We ran r2SCAN meta-GGA on an O atom (bonded to 2 In and 1 Zn; 3.20 Å from the defect) at an O vacancy (charge +2; the missing O was bonded to 3 In and 1 Ga; nearest metals Ga at 2.1 Å, In at 2.3 Å, In at 2.6 Å, In at 2.6 Å and Ga at 3.3 Å) in reduced-density amorphous InGaZnO4 (ρ = 5.53 g cm⁻³) (remark: not checked against measurements; a learned potential made the glass; includes a lasting rearrangement of the glass; without the cell's charged background, about 0.2 eV higher per unit of positive charge; with the core hole its sign may differ) and found that its O 1s binding energy shift in the initial-state approximation, relative to the O mean in the pristine film is -0.30 eV and its O 1s binding energy shift in the initial-state approximation, relative to the same atom without the defect is 0.06 eV.